Simulation summary

the gas-phase ion-pair formation e⁻ + InH2(SiMe3) → InH2⁻ + SiMe3⁺ + e⁻; CCSD(T)//ωB97X-D3(BJ) (remark: not checked against measurements); 0 K thermochemical limit for the reaction 7.54 eV
gas-phase dissociative ionization e⁻ + CuCp(OH) → Cu(OH)⁺ + Cp + 2 e⁻; r2SCAN-D4//ωB97X-D3(BJ) (remark: not checked against measurements); 0 K thermochemical limit for the reaction 11.61 eV
the gas-phase ion-pair formation e⁻ + Fe(C4H6)(CO) → Fe(CO)⁻ + 1,3-C4H6⁺ + e⁻, ligand: butadiene; r2SCAN-D4//ωB97X-D3(BJ) (remark: not checked against measurements); 0 K thermochemical limit for the reaction 10.35 eV
polar dissociation of an isolated FeF3 molecule to FeF2⁺ and F⁻ by electron impact; CCSD(T)//ωB97X-D3(BJ) (remark: not checked against measurements); 0 K thermochemical limit for the reaction 11.13 eV
the gas-phase ion-pair formation e⁻ + CrO2H(OiPr) → CrO2H⁻ + OiPr⁺ (rearranged) + e⁻; ωB97M-V//ωB97X-D3(BJ) (remark: not checked against measurements; the double hybrid and the other functionals disagree); 0 K thermochemical limit for the reaction 5.88 eV
gas-phase electron-impact dissociative ionization AsH(NH2) + e⁻ → NH2⁺ + AsH + 2e⁻; r2SCAN-D4//ωB97X-D3(BJ) (remark: not checked against measurements); 0 K thermochemical limit for the reaction 13.74 eV
gas-phase DEA reaction POBr2 + e⁻ → POBr⁻ + Br; CCSD(T)//ωB97X-D3(BJ) (remark: not checked against measurements); 0 K thermochemical limit for the reaction -0.53 eV
gas-phase dissociative electron attachment e⁻ + MgH(OiPr) → MgH⁻ + OiPr; r2SCAN-D4//ωB97X-D3(BJ) (remark: not checked against measurements); 0 K thermochemical limit for the reaction 3.23 eV